Calculated properties

crystal, symmetry, system, theory, remark, result
β-Si3N4, P63/m, "Al on Si's site next to Mg on Si's site, in its lowest form at each charge", HSE, not checked against measurements, "relaxation volume (charge -1, Fermi level at the valence band top) 11.0 Å³; relaxation volume (charge -1, Fermi level at the conduction band bottom) 8.8 Å³; slope of the formation energy with tensile biaxial strain in the (001) plane (charge -1, Fermi level at the valence band top) -375 meV/%; slope of the formation energy with tensile strain under uniaxial stress along [100] (charge -1, Fermi level at the valence band top, minimum over orientations) -162 meV/%; slope of the formation energy with tensile strain under uniaxial stress along [100] (charge -1, Fermi level at the valence band top, maximum over orientations) -70 meV/%"
β-Ga2O3, C2/m, "hydrogen at an interstitial site paired with a hafnium dopant on a gallium site (H_i–Hf_Ga), most favourable atomic arrangement for each defect charge", r²SCAN, not checked against measurements, relaxation volume (charge 0) 11.8 Å³; slope of the formation energy with tensile biaxial strain in the (001) plane (charge 0) -229 meV/%; slope of the formation energy with tensile strain under uniaxial stress along [100] (charge 0) -65 meV/%
argutite (GeO2), -, "zinc at an interstitial site (Zn_i), in the lowest-energy configuration along its migration path", r²SCAN, not checked against measurements, "relaxation volume (charge +2, Fermi level at the valence band top) 16.9 Å³; relaxation volume (charge +2, Fermi level at the conduction band bottom) 33.4 Å³"
orthorhombic HfO2, Pca21, "titanium dopant on a hafnium site paired with a magnesium dopant on a hafnium site (Ti_Hf–Mg_Hf), most favourable atomic arrangement for each defect charge", DD-r²SCAN, not checked against measurements, "relaxation volume (charge -2, Fermi level at the valence band top) -1.2 Å³; relaxation volume (charge -2, Fermi level at the conduction band bottom) -4.8 Å³; slope of the formation energy with tensile biaxial strain in the (001) plane (charge -2, Fermi level at the valence band top) 58 meV/%; slope of the formation energy with tensile strain under uniaxial stress along [100] (charge -2, Fermi level at the valence band top) 39 meV/%"
α-quartz O2Si, -, "sodium at an interstitial site paired with a carbon dopant on an oxygen site (Na_i–C_O), most favourable atomic arrangement for each defect charge", DD-r²SCAN, not checked against measurements, relaxation volume (charge 0) 24.3 Å³
hexagonal AlCTi2, P63/mmc, "F trapped at a vacancy of C, F coordinated by 6 Ti", r²SCAN, "rough, from a coarse k-mesh", relaxation volume -3.6 Å³
α-Al2O3, R-3c, "lanthanum dopant on an aluminum site paired with a calcium dopant on an aluminum site (La_Al–Ca_Al), most favourable atomic arrangement for each defect charge", HSE, not checked against measurements, relaxation volume (charge 0) 28.4 Å³
tetragonal O4SiZr, I41/amd, "tantalum at an interstitial site (Ta_i), in the lowest-energy configuration along its migration path", GGA-PBEsol, not checked against measurements, "relaxation volume (charge +2, Fermi level at the valence band top) 14.6 Å³; relaxation volume (charge +2, Fermi level at the conduction band bottom) 22.9 Å³"
w-AlN, -, "hafnium dopant on an aluminum site paired with a calcium dopant on an aluminum site (Hf_Al–Ca_Al), most favourable atomic arrangement for each defect charge", HSE, not checked against measurements, "relaxation volume (charge +1, Fermi level at the valence band top) 19.6 Å³; relaxation volume (charge +1, Fermi level at the conduction band bottom) 26.6 Å³; slope of the formation energy with tensile biaxial strain in the (001) plane (charge +1, Fermi level at the valence band top) -396 meV/%; slope of the formation energy with tensile strain under uniaxial stress along [100] (charge +1, Fermi level at the valence band top, minimum over orientations) -157 meV/%; slope of the formation energy with tensile strain under uniaxial stress along [100] (charge +1, Fermi level at the valence band top, maximum over orientations) -130 meV/%"
zinc blende AlAs, -, "zinc dopant on an aluminum site (Zn_Al), most favourable atomic arrangement for each defect charge", HSE, not checked against measurements, "relaxation volume (charge -1, Fermi level at the valence band top) 0.9 Å³; relaxation volume (charge -1, Fermi level at the conduction band bottom) 4.3 Å³; slope of the formation energy with tensile biaxial strain in the (001) plane (charge -1, Fermi level at the valence band top) -4 meV/%; slope of the formation energy with tensile strain under uniaxial stress along [110] (charge -1, Fermi level at the valence band top) -2 meV/%"
m-O2Zr, -, "hydrogen at an interstitial site paired with a lanthanum dopant on a zirconium site (H_i–La_Zr), most favourable atomic arrangement for each defect charge", r²SCAN, not checked against measurements, "relaxation volume (charge -2, Fermi level at the valence band top) 16.5 Å³; relaxation volume (charge -2, Fermi level at the conduction band bottom) 16.3 Å³; slope of the formation energy with tensile biaxial strain in the (001) plane (charge -2, Fermi level at the valence band top) -232 meV/%; slope of the formation energy with tensile strain under uniaxial stress along [100] (charge -2, Fermi level at the valence band top) -120 meV/%"
cubic SZn, -, "lithium at an interstitial site (Li_i), in the lowest-energy configuration along its migration path", GGA-PBEsol, not checked against measurements, "relaxation volume (charge +1, Fermi level at the valence band top) 10.9 Å³; relaxation volume (charge +1, Fermi level at the conduction band bottom) 19.7 Å³"
bromellite (BeO), -, "hydrogen at an interstitial site paired with a lithium dopant on a beryllium site (H_i–Li_Be), most favourable atomic arrangement for each defect charge", HSE, not checked against measurements, "relaxation volume (charge +1, Fermi level at the valence band top) 7.1 Å³; relaxation volume (charge +1, Fermi level at the conduction band bottom) 15.1 Å³; slope of the formation energy with tensile biaxial strain in the (001) plane (charge +1, Fermi level at the valence band top) -92 meV/%; slope of the formation energy with tensile strain under uniaxial stress along [100] (charge +1, Fermi level at the valence band top, minimum over orientations) -39 meV/%; slope of the formation energy with tensile strain under uniaxial stress along [100] (charge +1, Fermi level at the valence band top, maximum over orientations) -32 meV/%"
cubic Cu2O, Pn-3m, "nickel at an interstitial site (Ni_i), in the lowest-energy configuration along its migration path", GGA-PBEsol, a rival form or path lies close; not checked against measurements, relaxation volume (charge 0) 0.3 Å³
wurtzite GaN, P63mc, "gallium monovacancy paired with a silicon dopant on a gallium site (V_Ga–Si_Ga), most favourable atomic arrangement for each defect charge", HSE, not checked against measurements, "relaxation volume (charge -2, Fermi level at the valence band top) -2.2 Å³; relaxation volume (charge -2, Fermi level at the conduction band bottom) -14.4 Å³; slope of the formation energy with tensile biaxial strain in the (001) plane (charge -2, Fermi level at the valence band top) 51 meV/%; slope of the formation energy with tensile strain under uniaxial stress along [100] (charge -2, Fermi level at the valence band top, minimum over orientations) -8 meV/%; slope of the formation energy with tensile strain under uniaxial stress along [100] (charge -2, Fermi level at the valence band top, maximum over orientations) 31 meV/%"
zinc blende AsGa, F-43m, "lithium at an interstitial site paired with a carbon dopant on an arsenic site (Li_i–C_As), most favourable atomic arrangement for each defect charge", r²SCAN, -, "relaxation volume (charge 0) -19.1 Å³; slope of the formation energy with tensile biaxial strain in the (001) plane (charge 0) 99 meV/%; slope of the formation energy with tensile strain under uniaxial stress along [110] (charge 0, minimum over orientations) 46 meV/%; slope of the formation energy with tensile strain under uniaxial stress along [110] (charge 0, maximum over orientations) 51 meV/%"